Computed values

* ScInGaAlO₆ in R3, no. 146, 1/1 SL: PBE (remark: doubtful) orientationally averaged effective hole mass (harmonic average) 2.165 mₑ
* cubic SrTiO3 in Pm-3m: PBE (remark: doubtful) orientationally averaged effective hole mass (harmonic average) 1.168 mₑ
* WTeO₆ in R32, no. 155, 2/2 SL: PBEsol orientationally averaged effective hole mass (harmonic average) 4.277 mₑ, Voigt–Reuss–Hill shear modulus 98.31 GPa, polycrystalline Young's modulus (Hill) 205.8 GPa, Poisson's ratio νH in the Hill approximation 0.047, polycrystalline longitudinal elastic wave velocity vl 5.477 km/s, isotropic aggregate VS 3.776 km/s
* ordered Ga₀.₅Al₀.₅P in P3m1, no. 156: GLLB-SC orientationally averaged effective hole mass (harmonic average) 0.371 mₑ
* ordered PbSnSTe₀.₅Se₀.₅ in Pm, no. 6, 1/1 SL: PBE (remark: doubtful: the gap is so narrow that the bands may be inverted) orientationally averaged effective hole mass (harmonic average) 0.127 mₑ
* ordered W₀.₅Mo₀.₅SeS in P6̄m2, no. 187, 2/2 SL: PBE (remark: doubtful) orientationally averaged effective hole mass (harmonic average) 0.646 mₑ
* ordered Cd₀.₂₅Mg₀.₂₅Zn₀.₅Se in P3m1, no. 156: revPBE orientationally averaged effective hole mass (harmonic average) 0.353 mₑ
* tungsten sulfide selenide (WSeS) in P6̄m2, no. 187, 2/2 SL: PBE+D3(BJ) orientationally averaged effective hole mass (harmonic average) 0.712 mₑ, highest zone-center phonon frequency of the computed cell 423.9 cm-1
* In3AlP4 in Amm2: r²SCAN+D4 orientationally averaged effective hole mass (harmonic average) 0.216 mₑ
* ordered Mo₀.₅W₀.₅S₀.₅Se₁.₅ in P3m1, no. 156, 2/2 SL: RPBE orientationally averaged effective hole mass (harmonic average) 0.865 mₑ
* Sr2MgZnF8 in P4/mmm, 1 + 1 superlattice: PBEsol (remark: doubtful) orientationally averaged effective hole mass (harmonic average) 1.977 mₑ
* ordered Al₀.₅Ga₀.₅PO₄ in C2, no. 5, 1/1 SL: LDA orientationally averaged effective hole mass (harmonic average) 3.008 mₑ
* Cs2AgBi in Cmcm: PBE orientationally averaged effective hole mass (harmonic average) 1.512 mₑ
* InAlO3 in Cm: optB86b-vdW (remark: doubtful) orientationally averaged effective hole mass (harmonic average) 3.382 mₑ
* Sn4TeSeS6 in C2, 2 + 2 superlattice: PBEsol (remark: doubtful) orientationally averaged effective hole mass (harmonic average) 1.204 mₑ
* ordered ZnS₀.₇₅Se₀.₂₅ in Cm, no. 8: GLLB-SC orientationally averaged effective hole mass (harmonic average) 0.402 mₑ
* ordered In₀.₂₅Ga₀.₂₅Al₀.₅N in Pm, no. 6, 2/2 SL: PBE orientationally averaged effective hole mass (harmonic average) 0.754 mₑ
* BaSrHf2O6 in Fm-3m: PBE (remark: doubtful) orientationally averaged effective hole mass (harmonic average) 1.261 mₑ
* Bi₂ScAlO₆ in R3, no. 146, 1/1 SL: PBEsol (remark: doubtful) orientationally averaged effective hole mass (harmonic average) 1.998 mₑ
* MgZnO2 in Pmc21: PBE (remark: doubtful) orientationally averaged effective hole mass (harmonic average) 0.900 mₑ
* ordered BeI₀.₅Br₁.₅ in Cm, no. 8: rev-vdW-DF2 orientationally averaged effective hole mass (harmonic average) 2.246 mₑ
* CsAuO in Cmcm, no. 63: r²SCAN+D3(BJ) (remark: doubtful) orientationally averaged effective hole mass (harmonic average) 0.832 mₑ
* ordered In₀.₅Ga₀.₅P₀.₅As₀.₅ in P4̄m2, no. 115, 2/2 SL: PBEsol orientationally averaged effective hole mass (harmonic average) 0.078 mₑ, Voigt–Reuss–Hill shear modulus 36.44 GPa, polycrystalline Young's modulus (Hill) 92.77 GPa, single-crystal elastic constant C11 123.7 GPa, single-crystal elastic constant C12 27.83 GPa, single-crystal elastic constant C13 51.56 GPa
* ordered W₀.₅Mo₀.₅SeTe in P3m1, no. 156: rev-vdW-DF2 orientationally averaged effective hole mass (harmonic average) 1.114 mₑ